First-principles data

crystal	system	theory	remark	result
three-N-backbonded Ga dangling bond plus SH near the interface between Si3N4 and the polar faces of GaN	depth 0.6 Å in the GaN, Ga-polar (0001) face against Si3N4, interface 1	r2SCAN	one site in one model; the site was built around H, so may be tight; a lower structure may be missing; the passivant also bonds to other atoms; a nearby site is lower; a lower state of another sort isn't counted; the defect moves or rebonds away from this site; its depth differs with its charge; not checked against measurements	EB vs. free SH radical, positive if bound, constant charge 0 2.54 eV; SH-radical binding energy, positive if bound, Fermi level at the gap center of GaN 1.76 eV
an O vacancy with added SH near the interface of amorphous Al2O3 on amorphous InGaZnO4	0.6 Å into the amorphous Al2O3 from interface 1	HSE06	one site in one model; a lower structure may be missing; the passivant doesn't stay bonded at the defect; the defect moves or rebonds away from this site; includes a wider rearrangement of the stack; its depth differs with its charge; not checked against measurements	binding energy of SH relative to the isolated radical (Fermi energy at the a-InGaZnO4 valence-band maximum, positive if favourable) 4.25 eV
SH-decorated Si dangling bond with three Si back-bonds near the Al2O3/Si(001) interface	at a depth of 0.9 Å in Si, measured from interface 1 between its upper (001) face and Al2O3	HISS	one site in one model; the site was built around H, so may be tight; a lower structure may be missing; the passivant also bonds to other atoms; not checked against measurements	EB vs. free SH radical, positive if bound, constant charge 0 1.70 eV; SH removal energy to a free SH radical with EF at the silicon valence-band maximum 1.53 eV; energy released on binding a free SH radical, Fermi level at the middle of the Si band gap 1.70 eV; binding energy (positive if bound) relative to a free SH radical, Fermi level at the CBM of Si 1.17 eV